Calculated properties

| Formula | Symmetry | System | Theory | Remark | Result |
|---|---|---|---|---|---|
| BaCoIn<sub>3</sub> | Pm-3m | at the lattice parameters of BaRuIn<sub>3</sub> | AM05 | - | density of states within about 0.2 eV of the Fermi level 0.665 states/eV per atom; largest spin moment on one atom 0.000 μB |
| MgLaPdAg | R3m | - | r2SCAN meta-GGA | - | density of states within about 0.2 eV of the Fermi level 0.551 states/eV per atom; mean Fermi velocity 5.349 10⁵ m/s; Drude plasma energy (mean over directions) 4.562 eV; Drude plasma energy (in the basal plane) 5.152 eV; Drude plasma energy (along c) 3.056 eV; resistivity times mean free path, ρλ (mean over directions) 14.63 10⁻¹⁶ Ω m² |
| Cu<sub>3</sub>Ni | Pm-3m | at the lattice parameters of Cu<sub>3</sub>Al | r2SCAN meta-GGA | - | density of states within about 0.2 eV of the Fermi level 0.559 states/eV per atom; mean Fermi velocity 4.152 10⁵ m/s; largest spin moment on one atom 0.000 μB |
| In<sub>7</sub>Zn<sub>2</sub> | P-31m | - | vdW-DF-C09 | doubtful | density of states within about 0.2 eV of the Fermi level 0.350 states/eV per atom |
| Fe5Pb | P-3m1 | - | SOGGA11 | - | density of states within about 0.2 eV of the Fermi level 0.760 states/eV per atom; spin polarisation near the Fermi level -27.66 %; largest spin moment on one atom 2.533 μB |
| Pt<sub>6</sub>SiGe<sub>3</sub> | C2/m | +1.6% axial strain in the [100] direction | r2SCAN meta-GGA | - | density of states within about 0.2 eV of the Fermi level 0.357 states/eV per atom; energy relative to the unstrained cell 1.815 meV/atom; uniaxial stress, positive in tension 2.201 GPa |
| V3Li | Cmmm | - | SCAN | - | density of states within about 0.2 eV of the Fermi level 0.980 states/eV per atom; mean Fermi velocity 3.110 10⁵ m/s |
| Sc<sub>2</sub>TeSe | P-6m2 | - | r2SCAN-L | - | density of states within about 0.2 eV of the Fermi level 0.727 states/eV per atom; mean Fermi velocity 2.661 10⁵ m/s; energy relative to the P63/mmc structure 59.11 meV/atom |
| RhCoAl<sub>2</sub> | Fm-3m | - | HSE06 hybrid DFT | - | density of states within about 0.2 eV of the Fermi level 0.192 states/eV per atom; mean Fermi velocity 5.891 10⁵ m/s |
| Pt<sub>2</sub>Se<sub>3</sub>Te | P3m1 | -1% axial strain in the [1-100] direction | HISS | - | density of states within about 0.2 eV of the Fermi level 0.114 states/eV per atom |
| MgTiNi2 | Fm-3m | on the lattice of MgZrNi2 | DFT-LDA | - | density of states within about 0.2 eV of the Fermi level 0.866 states/eV per atom; mean Fermi velocity 3.728 10⁵ m/s; largest spin moment on one atom 0.000 μB |
| Ca<sub>2</sub>N<sub>2</sub>F | C2/c | ε<sub>biax</sub> = -1% in the (001) plane | HSE06 hybrid DFT | - | density of states within about 0.2 eV of the Fermi level 0.149 states/eV per atom; energy relative to the unstrained cell 1.149 meV/atom; mean in-plane stress, positive in tension -1.259 GPa |
| LaAgZnGa<sub>2</sub> | I-4m2 | - | HSE06 hybrid DFT | - | density of states within about 0.2 eV of the Fermi level 0.307 states/eV per atom |
| Rb3AuO | Pm-3m | on the lattice of K3AuO | DFT (PBEsol) | - | density of states within about 0.2 eV of the Fermi level 0.442 states/eV per atom |
| Al<sub>3</sub>Zn<sub>2</sub>Sn | P4/mmm | - | DFT (PBEsol) | - | density of states within about 0.2 eV of the Fermi level 0.440 states/eV per atom |
| VMnIrNi | Pmmm | +2% axial strain in the [100] direction | r2SCAN+rVV10 | doubtful | density of states within about 0.2 eV of the Fermi level 0.772 states/eV per atom; mean Fermi velocity 3.235 10⁵ m/s; spin polarisation near the Fermi level -37.03 %; largest spin moment on one atom 3.387 μB; energy relative to the unstrained cell 2.630 meV/atom; uniaxial stress, positive in tension 3.326 GPa |
| TlInS | Cmcm | ε<sub>biax</sub> = -1.6% in the (001) plane | DFT-LDA | - | density of states within about 0.2 eV of the Fermi level 0.197 states/eV per atom; energy relative to the unstrained cell 4.526 meV/atom; mean in-plane stress, positive in tension -1.857 GPa |
| TiPtNiZn | I-4m2 | -1.5% axial strain in the [100] direction | r2SCAN meta-GGA | doubtful: the average over energy may be far from the value at the Fermi level itself, and can even change the other way | density of states within about 0.2 eV of the Fermi level 0.452 states/eV per atom |
| SrAlF<sub>6</sub> | Fm-3m | - | HSE06 hybrid DFT | - | density of states within about 0.2 eV of the Fermi level 1.515 states/eV per atom |
| TiMoCu2 | Imm2 | on the lattice of TiMoAl2 | HSE06 hybrid DFT | - | density of states within about 0.2 eV of the Fermi level 0.749 states/eV per atom; mean Fermi velocity 2.722 10⁵ m/s |
| MgY<sub>2</sub>Rh<sub>2</sub> | Immm | external pressure of 6 GPa | optPBE-vdW | - | density of states within about 0.2 eV of the Fermi level 0.525 states/eV per atom |
| AlBNP | Pmm2 | +1.2% uniaxial strain along [001] | r2SCAN meta-GGA | - | density of states within about 0.2 eV of the Fermi level 0.160 states/eV per atom; mean Fermi velocity 8.514 10⁵ m/s; Drude plasma energy (mean over directions) 5.604 eV; resistivity times mean free path, ρλ (mean over directions) 15.05 10⁻¹⁶ Ω m²; energy relative to the unstrained cell 1.082 meV/atom; uniaxial stress, positive in tension 2.448 GPa |
| NiIn<sub>2</sub> | Fm-3m | ε<sub>biax</sub> = +1% in the (001) plane | LDA (VWN) | - | density of states within about 0.2 eV of the Fermi level 0.451 states/eV per atom; mean Fermi velocity 9.519 10⁵ m/s |
| TiAuZn<sub>2</sub> | P4/mmm | - | vdW-DF3-opt1 | - | density of states within about 0.2 eV of the Fermi level 0.945 states/eV per atom; mean Fermi velocity 3.648 10⁵ m/s |